compound; space group; system; theory; remark; result
4H-SiC; P63mc; Al on Si's site next to As on Si's site, in its lowest form at each charge; DD-r²SCAN; not checked against measurements; "lowest eigenvalue of the elastic dipole tensor in charge state 0 (positive for lattice expansion) 7.7 eV; intermediate eigenvalue of the elastic dipole tensor in charge state 0 (positive for lattice expansion) 7.9 eV; P1 in the 0 charge state (elastic dipole principal values ordered P1 ≥ P2 ≥ P3, positive for dilatation of the crystal) 8.0 eV"
GaAs(110) with one OH on each surface Ga atom and one H on each surface As atom; -; "Zn atom (in C2H5Zn; bonded to C, and to 2 O of the surface) of the adsorbed product of the step O-H* + ZnEt2 → O-ZnEt* + C2H6, adsorbed at an areal density of 0.74/nm²"; r²SCAN ΔSCF on r²SCAN+rVV10 geometries; "its lab check passed, but had no case like this; the surface is metastable, as it has a lower form; its calibration, in a metal, may not carry over; the product may have lower forms"; BE(Zn 2p3/2) relative to E_vac of the surface prior to adsorption (single-line experimental calibration) 1026.14 eV
TiN; Fm-3m; cleavage through a sheet of W on Ti sites in the (100) plane, 2.79 W per nm² or 1 per 4 primitive cells of the plane, neutral cell, cut between atomic planes 2.12 Å apart, with Ti and N outermost on both sides, with W on the relaxed surface after cleaving; r²SCAN; -; work function Φ (of the face with W) 2.96 eV
an extra Zn atom in amorphous W2C; -; relaxed from the largest voids, mean over sites; r²SCAN; a learned potential made the glass; "q_Bader(Zn) at the lowest-barrier saddle point 0.15 e; VB(Zn) at the TS of the lowest-Ea hop 11.7 Å^3; magnetic moment of Zn at the easiest hop's saddle 0 μ_B; nearest-neighbor distance of Zn at the saddle point of the lowest-barrier hop 2.13 Å"
gas-phase proton-transfer reaction Al(C2H5)(OH)2 + H2O → Al(OH)3 + C2H6; -; -; CCSD(T)//ωB97X-D3(BJ); -; ΔH of reaction at 298 K -142.6 kJ mol⁻¹
GaSb (F-43m) with Ge on 3.12% of the Sb sites (5.5×10²⁰ cm⁻³); -; periodic array of neutral dopants, at the undoped r2SCAN+rVV10 lattice, no spin-orbit coupling; LAK on r²SCAN geometries; not checked against measurements; "doped-to-undoped band velocity ratio at the Fermi surface, corrected for supercell band folding 1; unfolded spectral weight at the Fermi level 99 %; relative Ge weight in the band's Fermi-surface states 2.4 %; projected weight of the undoped band on the atom to be replaced, at the Fermi surface 2.4 %"
Cl solute at the (11-24)[1-100] STGB in hcp Ru; -; substitutional solute on the Ru site, 1.55 atoms nm⁻²; r²SCAN; -; "minimum Cl-Ru distance 2.32 Å; net Bader charge of the Cl solute atom -0.56 e; normal expansion relative to the clean grain boundary -0.02 Å"
vapor-phase HI addition to RuOF4 producing Ru(OH)F4I; -; -; transition-state theory with Eckart tunneling on ωB97M-V//ωB97X-D3(BJ); "not checked against measurements; spin-contaminated; needs a change of spin, so may be far slower; may be far slower at low pressure; a path in another spin may be far faster"; "high-pressure-limit log₁₀(reaction efficiency per collision) on the singlet PES at 100 °C -23.3; high-pressure-limit log₁₀(reaction efficiency per collision) on the singlet PES at 200 °C -19.3; high-pressure-limit log₁₀(reaction efficiency per collision) on the singlet PES at 300 °C -16.6; high-pressure-limit log₁₀(reaction efficiency per collision) on the singlet PES at 400 °C -14.6"
Pb2ZrTiO6; R3m; Fe on Zr's site, with the pure elements as reservoirs; rev-vdW-DF2 with HSE06 band edges; not checked against measurements; "formation energy (EF = Eg/2) 6.37 eV; favoured charge state with the Fermi energy at the middle of the band gap -1 e"
Fe-doped wurtzite AlN with Fe on 8.33% of cation sites; -; cell and ions relaxed to zero stress, single Al44Fe4N48 SQS cell; GGA-PBEsol; "the same calculation in r2SCAN+rVV10 missed its lab check; the gap is narrow, which makes responses unsure"; kt2 (electromechanical coupling) 6.6 %
amorphous Si3N4 with 4.3 NH2 and 4.3 NH per nm²; -; etch step (*N)2(*NH)SiF + HF(g) + H2O(g) → (*N)(*NH)SiF2 + *NH + H2O(g) (HF breaking the Si-N back bond (to *N), with H2O as the proton's relay), at the Si that starts bonded to F at 1.61, N at 1.70, N at 1.78 and N at 1.82 Å, whose 1.78 Å bond breaks, 1.16 nm² cell; transition-state theory on rev-vdW-DF2//r²SCAN+rVV10; "r2SCAN+rVV10 missed its lab check on barriers; a lower path may exist; its edge-sharing tetrahedra may be unusually reactive; one patch of a glass that a learned potential made; one site of one small amorphous model; the surface is metastable, as it has a lower form"; "common logarithm of the rate coefficient in s⁻¹ for crossing the barrier from the adsorbed state at 25 °C -16.7; common logarithm of the rate coefficient in s⁻¹ for crossing the barrier from the adsorbed state at 250 °C -4.2; common logarithm of the rate coefficient in s⁻¹ for crossing the barrier from the adsorbed state at 600 °C 2.4"
gaseous Co(CO)(NO)(NMe3); -; name: carbonyl(nitrosyl)(trimethylamine)cobalt; G0W0@ωB97X-D3(BJ)//ωB97X-D3(BJ); "not checked against measurements; spin-contaminated"; "vertical ionization energy from occupied level 25 (counted from the HOMO, degenerate levels as one) 17.0 eV; vertical ionization energy from occupied level 26 (counted from the HOMO, degenerate levels as one) 17.4 eV; vertical ionization energy from occupied level 27 (counted from the HOMO, degenerate levels as one) 18.4 eV; vertical ionization energy from occupied level 28 (counted from the HOMO, degenerate levels as one) 19.5 eV; vertical ionization energy from occupied level 29 (counted from the HOMO, degenerate levels as one) 20.9 eV; vertical ionization energy from occupied level 30 (counted from the HOMO, degenerate levels as one) 21.4 eV"
Sn(NMe2)4 adsorbed on amorphous HfO2 with 6.7 F per nm²; -; molecular adsorption, coverage 0.84 nm⁻²; RPBE-D3//r²SCAN+rVV10; "not checked against measurements; one small patch, and a learned potential made the glass; the surface is metastable, as it has a lower form"; adsorption energy, negative when adsorption is favourable -2.36 eV
amorphous oxide with a metal composition of In:Ga:Zn = 2:3:1; -; "O atom (neighbours Ga at 1.84 Å (which has 4 O), Ga at 1.95 Å (4 O), In at 2.12 Å (6 O); 2.35 Å from the defect) at interstitial H (charge -1; as H on metal; nearest metals Zn at 1.6 Å, Ga at 1.7 Å, Ga at 3.2 Å, Ga at 3.5 Å and Zn at 3.6 Å)"; HSE06 ΔSCF on r²SCAN geometries; "not checked against measurements; a learned potential made the glass; usually not the lowest form at this charge; without the cell's charged background, about 0.2 eV higher per unit of positive charge"; O 1s core-level binding energy shift relative to the O average in the defect-free film -0.47 eV
amorphous oxide with a metal composition of In:Ga:Zn = 2:1:1; -; "O atom (bonded to 1 In, 1 Ga and 1 Zn; 2.51 Å from the defect) at an O vacancy holding one H (charge +1; as H on metal; the missing O was bonded to 1 In and 2 Ga; nearest metals Ga at 1.7 Å, Ga at 2.2 Å, In at 2.3 Å, In at 3.0 Å and Zn at 3.4 Å)"; r²SCAN; "such values missed their lab check; a learned potential made the glass"; "¹⁷O quadrupole coupling constant (C_Q) -3.04 MHz; quadrupole asymmetry parameter η 0.77"
monoclinic zirconia; No. 14; complex of tantalum replacing zirconium and calcium replacing zirconium, charge -2, spin 1/2, about C1 symmetry, nucleus: Zr with 7 O at 2.06 to 2.27 Å, 3.43 Å from the atom with the most spin; HSE; "hardly checked against measurements for such a metal; the isotropic part is numerically unsure by about 3 MHz; the isotropic part lacks core polarization"; "A(⁹¹Zr) principal value (smallest in magnitude) -9.64 MHz; ⁹¹Zr hyperfine interaction tensor eigenvalue of second-largest magnitude -10.8 MHz; zirconium-91 principal hyperfine coupling (largest in magnitude) -11.5 MHz"